Computed values

Within r²SCAN, an O atom (bonded to 2 In and 1 Ga; to 1 In and 2 Ga without the defect; 2.09 Å from the defect) at interstitial H (charge -1; as a hydroxyl; nearest metals Ga at 2.4 Å, In at 2.6 Å, In at 2.7 Å, Ga at 2.8 Å and Ga at 2.9 Å) in a-InGaO (In:Ga = 1:1) (remark: such values missed their lab check; a learned potential made the glass; the structure isn't a minimum in HSE06; metals trap two of the electrons, and in HSE06 such forms are almost never as stable as charge +1; includes a lasting rearrangement of the glass) is found to have a ¹⁷O quadrupole coupling constant (C_Q) of 5.61 MHz and a quadrupole asymmetry parameter η of 0.30.

An O atom (bonded to 2 Ga and 1 Zn; 3.44 Å from the defect) at an O vacancy (charge +2; the missing O was bonded to 1 Ga and 2 Zn; nearest metals Ga at 1.8 Å, Zn at 2.1 Å, Zn at 2.2 Å, Ga at 3.2 Å and Zn at 3.5 Å) in amorphous Ga-Zn oxide (Ga:Zn = 1:1) was studied in r²SCAN (remark: such values missed their lab check; a learned potential made the glass), where its ¹⁷O quadrupole coupling constant (C_Q) equals 4.90 MHz and its quadrupole asymmetry parameter η equals 0.54.